Calculated properties

* Pr3Rh4Pb13 [Pm-3n]: r²SCAN states at the Fermi level 0.36 per eV per atom